DFT results

- IrRu2Hf3 (P4/mmm): OFR2 (remark: doubtful: it includes the strain energy of another functional's geometry) formation enthalpy -0.85 eV per atom
- PtV2Si2 (P4/mbm): vdW-DF3-opt2 formation enthalpy -0.51 eV per atom
- CrMnTiO6 (P312): MS2 (remark: not the ground state; doubtful: it includes the strain energy of another functional's geometry) formation enthalpy -2.42 eV per atom
- BaSr3Po4 (Pm-3m): PBEsol formation enthalpy -1.48 eV per atom
- PtTa (P4/mmm): LDA (remark: doubtful: it includes the strain energy of another functional's geometry) formation enthalpy -0.68 eV per atom
- InAl2Ga2BP6 (Cm): LAK (remark: doubtful: it includes the strain energy of another functional's geometry) formation enthalpy -0.42 eV per atom
- Ni5Pd2 (R-3m): MS-B86bl (remark: doubtful: it includes the strain energy of another functional's geometry) formation enthalpy 0.06 eV per atom
- PdCoPt6Fe8 (P-1): HSE06 (remark: doubtful: it includes the strain energy of another functional's geometry) formation enthalpy -0.50 eV per atom